At the r²SCAN+rVV10 level, a missing O atom at the (100) 180° domain wall of ferroelectric orthorhombic ZrO₂ (space group Pca2₁) (tetragonal pattern reversed, polar layers in register, charge 0, defect at (0.25, 0.25, 0.25) in the non-polar parent cell, 4-fold O site, one defect per 51 Å² of wall, wall moving with O crossing the cation plane) (remark: not checked against measurements) shows an activation energy for the domain wall to step through the defect (easier direction) of 0.055 eV, an activation energy for the domain wall to step through the defect (harder direction) of 0.181 eV, a highest overall energy barrier for domain-wall motion past the defect in the easier direction of 0.185 eV, an overall energy barrier for the domain wall to pass the defect, harder direction of 0.189 eV and an intrinsic domain-wall motion barrier (no defect) for the same wall area of 0.077 eV. According to r²SCAN on r²SCAN+rVV10 geometries, Yb substituting for Ga at the 180° domain wall on (213̄0) in wurtzite GaN (array of kinks spaced 2.5 cells apart on an IDB*, wall moves as the kinks move, defect of charge 0, wall area 87 Å²/defect) (remark: not checked against measurements) has an activation energy for the domain wall to step through the defect (easier direction) of 0.874 eV, an activation energy for the domain wall to step through the defect (harder direction) of 0.886 eV, a highest overall energy barrier for domain-wall motion past the defect in the easier direction of 1.242 eV, an overall energy barrier for the domain wall to pass the defect, harder direction of 1.312 eV and an intrinsic domain-wall motion barrier (no defect) for the same wall area of 1.135 eV.